Simulation summary

GaIrTa (P6̄m2, no. 187) by DFT-r2SCAN => Ta 5d contribution to N(EF) in states per eV per Ta atom 0.55, Ir 5d contribution to N(EF) in states per eV per Ir atom 0.27, Ga 4s contribution to N(EF) in states per eV per Ga atom 0.015, Ga 4p contribution to N(EF) in states per eV per Ga atom 0.16
La₃O₇Pt (Cmcm, no. 63) by DFT-r2SCAN => La 5d contribution to N(EF) in states per eV per La atom 0.052, La 4f contribution to N(EF) in states per eV per La atom 0.020, Pt 5d contribution to N(EF) in states per eV per Pt atom 1.43, O 2p contribution to N(EF) in states per eV per O atom 0.37
HfSc₂Zn₆ (P6/mmm, no. 191) by DFT-r2SCAN => Sc 3d contribution to N(EF) in states per eV per Sc atom 1.09, Hf 5d contribution to N(EF) in states per eV per Hf atom 1.27, Zn 3d contribution to N(EF) in states per eV per Zn atom 0.017
La3Au2Zn2Ge4 (Immm) by DFT-r2SCAN => La 5d contribution to N(EF) in states per eV per La atom 0.83, La 4f contribution to N(EF) in states per eV per La atom 0.078, Au 5d contribution to N(EF) in states per eV per Au atom 0.085, Zn 3d contribution to N(EF) in states per eV per Zn atom 0.012, Ge 4s contribution to N(EF) in states per eV per Ge atom 0.009, Ge 4p contribution to N(EF) in states per eV per Ge atom 0.20
C₃S₃Sc₄Ta₂ (C2/c, no. 15) by DFT-r2SCAN => Sc 3d contribution to N(EF) in states per eV per Sc atom 0.49, Ta 5d contribution to N(EF) in states per eV per Ta atom 0.88, C 2p contribution to N(EF) in states per eV per C atom 0.11, S 3p contribution to N(EF) in states per eV per S atom 0.067
In₉La₁₁Ni₄ (Cmmm, no. 65) by DFT-r2SCAN => La 5d contribution to N(EF) in states per eV per La atom 0.74, La 4f contribution to N(EF) in states per eV per La atom 0.084, Ni 3d contribution to N(EF) in states per eV per Ni atom 0.26, In 5s contribution to N(EF) in states per eV per In atom 0.027, In 5p contribution to N(EF) in states per eV per In atom 0.36
MnNiIr2 (P4/mmm) by DFT-r2SCAN => Mn 3d contribution to N(EF) in states per eV per Mn atom 0.36, Ni 3d contribution to N(EF) in states per eV per Ni atom 0.67, Ir 5d contribution to N(EF) in states per eV per Ir atom 0.85
AuNb₂ (I4/mmm, no. 139) by DFT-r2SCAN => Nb 4d contribution to N(EF) in states per eV per Nb atom 0.62, Au 5d contribution to N(EF) in states per eV per Au atom 0.12
AlCoCu₂Sc₄ (R3̄m, no. 166) by DFT-r2SCAN => Sc 3d contribution to N(EF) in states per eV per Sc atom 0.74, Co 3d contribution to N(EF) in states per eV per Co atom 0.34, Cu 3d contribution to N(EF) in states per eV per Cu atom 0.14, Al 3p contribution to N(EF) in states per eV per Al atom 0.33
Al₃Ga₇ (P1̄, no. 2) by DFT-r2SCAN => Ga 4s contribution to N(EF) in states per eV per Ga atom 0.093, Ga 4p contribution to N(EF) in states per eV per Ga atom 0.23, Al 3p contribution to N(EF) in states per eV per Al atom 0.18
IrLa₄Ru (C2/c, no. 15) by DFT-r2SCAN => La 5d contribution to N(EF) in states per eV per La atom 0.83, La 4f contribution to N(EF) in states per eV per La atom 0.077, Ru 4d contribution to N(EF) in states per eV per Ru atom 0.25, Ir 5d contribution to N(EF) in states per eV per Ir atom 0.14
BPdRh (Fdd2, no. 43) by DFT-r2SCAN => Rh 4d contribution to N(EF) in states per eV per Rh atom 0.58, Pd 4d contribution to N(EF) in states per eV per Pd atom 0.42, B 2p contribution to N(EF) in states per eV per B atom 0.097
BaCoGa₂Zn (P4/mmm, no. 123) by DFT-r2SCAN => Ba 5d contribution to N(EF) in states per eV per Ba atom 0.58, Co 3d contribution to N(EF) in states per eV per Co atom 0.40, Zn 3d contribution to N(EF) in states per eV per Zn atom 0.006, Ga 4s contribution to N(EF) in states per eV per Ga atom 0.008, Ga 4p contribution to N(EF) in states per eV per Ga atom 0.20
Mn₂RuV (F4̄3m, no. 216) by DFT-r2SCAN => V 3d contribution to N(EF) in states per eV per V atom 0.92, Mn 3d contribution to N(EF) in states per eV per Mn atom 0.67, Ru 4d contribution to N(EF) in states per eV per Ru atom 0.66
Ir₂La₇Te₂ (Imm2, no. 44) by DFT-r2SCAN => La 5d contribution to N(EF) in states per eV per La atom 0.73, La 4f contribution to N(EF) in states per eV per La atom 0.069, Ir 5d contribution to N(EF) in states per eV per Ir atom 0.21, Te 5s contribution to N(EF) in states per eV per Te atom 0.017, Te 5p contribution to N(EF) in states per eV per Te atom 0.073
AgAl₂LaZn (I4̄m2, no. 119) by DFT-r2SCAN => La 5d contribution to N(EF) in states per eV per La atom 0.74, La 4f contribution to N(EF) in states per eV per La atom 0.074, Ag 4d contribution to N(EF) in states per eV per Ag atom 0.057, Zn 3d contribution to N(EF) in states per eV per Zn atom 0.011, Al 3p contribution to N(EF) in states per eV per Al atom 0.35
Sr2InN (Cmcm) by r²SCAN+rVV10 => Sr 4d contribution to N(EF) in states per eV per Sr atom 0.18, In 5s contribution to N(EF) in states per eV per In atom 0.027, In 5p contribution to N(EF) in states per eV per In atom 0.77, N 2p contribution to N(EF) in states per eV per N atom 0.23
V6MoRu (Amm2) by DFT-r2SCAN => V 3d contribution to N(EF) in states per eV per V atom 1.08, Mo 4d contribution to N(EF) in states per eV per Mo atom 0.46, Ru 4d contribution to N(EF) in states per eV per Ru atom 0.30
YIrH3 (Cmcm) by DFT-r2SCAN => Y 4d contribution to N(EF) in states per eV per Y atom 0.15, Ir 5d contribution to N(EF) in states per eV per Ir atom 0.16, H 1s contribution to N(EF) in states per eV per H atom 0.016
La₄Mn₃RuSi₄ (P4̄m2, no. 115) by DFT-r2SCAN => La 5d contribution to N(EF) in states per eV per La atom 0.75, La 4f contribution to N(EF) in states per eV per La atom 0.079, Mn 3d contribution to N(EF) in states per eV per Mn atom 0.46, Ru 4d contribution to N(EF) in states per eV per Ru atom 0.48, Si 3p contribution to N(EF) in states per eV per Si atom 0.15
Al₃Cu₂HfNiTi₂ (Amm2, no. 38) by DFT-r2SCAN => Hf 5d contribution to N(EF) in states per eV per Hf atom 0.59, Ti 3d contribution to N(EF) in states per eV per Ti atom 0.95, Ni 3d contribution to N(EF) in states per eV per Ni atom 0.20, Cu 3d contribution to N(EF) in states per eV per Cu atom 0.13, Al 3p contribution to N(EF) in states per eV per Al atom 0.19
F₂LiMn₃S₄ (P3̄m1, no. 164) by r²SCAN+rVV10 => Mn 3d contribution to N(EF) in states per eV per Mn atom 0.26, S 3p contribution to N(EF) in states per eV per S atom 0.33, F 2p contribution to N(EF) in states per eV per F atom 0.058
C₃Cu₂S₃ (P1̄, no. 2) by DFT-r2SCAN => Cu 3d contribution to N(EF) in states per eV per Cu atom 0.18, C 2p contribution to N(EF) in states per eV per C atom 0.039, S 3p contribution to N(EF) in states per eV per S atom 0.18
Bi₃RhTe (P2₁/m, no. 11) by r²SCAN+rVV10 => Rh 4d contribution to N(EF) in states per eV per Rh atom 0.65, Bi 6s contribution to N(EF) in states per eV per Bi atom 0.046, Bi 6p contribution to N(EF) in states per eV per Bi atom 0.41, Te 5s contribution to N(EF) in states per eV per Te atom 0.035, Te 5p contribution to N(EF) in states per eV per Te atom 0.43
As₄Au₃La₂Pd (P4̄m2, no. 115) by DFT-r2SCAN => La 5d contribution to N(EF) in states per eV per La atom 0.27, La 4f contribution to N(EF) in states per eV per La atom 0.11, Pd 4d contribution to N(EF) in states per eV per Pd atom 0.22, Au 5d contribution to N(EF) in states per eV per Au atom 0.12, As 4s contribution to N(EF) in states per eV per As atom 0.023, As 4p contribution to N(EF) in states per eV per As atom 0.35
Au₃GeNa (Pa3̄, no. 205) by DFT-r2SCAN => Au 5d contribution to N(EF) in states per eV per Au atom 0.030, Ge 4s contribution to N(EF) in states per eV per Ge atom 0.036, Ge 4p contribution to N(EF) in states per eV per Ge atom 0.21
As₄CaCu₆ (I4/mmm, no. 139) by DFT-r2SCAN => Ca 3d contribution to N(EF) in states per eV per Ca atom 0.14, Cu 3d contribution to N(EF) in states per eV per Cu atom 0.17, As 4s contribution to N(EF) in states per eV per As atom 0.026, As 4p contribution to N(EF) in states per eV per As atom 0.44
CrPd₉Zr₂ (P4/mmm, no. 123) by DFT-r2SCAN => Zr 4d contribution to N(EF) in states per eV per Zr atom 0.34, Cr 3d contribution to N(EF) in states per eV per Cr atom 1.34, Pd 4d contribution to N(EF) in states per eV per Pd atom 0.15
Zr6Ga2C (P21/c) by DFT-r2SCAN => Zr 4d contribution to N(EF) in states per eV per Zr atom 0.99, Ga 4s contribution to N(EF) in states per eV per Ga atom 0.016, Ga 4p contribution to N(EF) in states per eV per Ga atom 0.23, C 2p contribution to N(EF) in states per eV per C atom 0.13
F₁₂RbTl₄ (Im3̄m, no. 229) by DFT-r2SCAN => Tl 6s contribution to N(EF) in states per eV per Tl atom 0.17, Tl 6p contribution to N(EF) in states per eV per Tl atom 0.018, F 2p contribution to N(EF) in states per eV per F atom 0.021
Ba2RhO4 (I41/acd) by DFT-r2SCAN => Ba 5d contribution to N(EF) in states per eV per Ba atom 0.058, Rh 4d contribution to N(EF) in states per eV per Rh atom 1.41, O 2p contribution to N(EF) in states per eV per O atom 0.28
Mn4RhS8 (C2/m) by DFT-r2SCAN => Mn 3d contribution to N(EF) in states per eV per Mn atom 0.12, Rh 4d contribution to N(EF) in states per eV per Rh atom 0.11, S 3p contribution to N(EF) in states per eV per S atom 0.083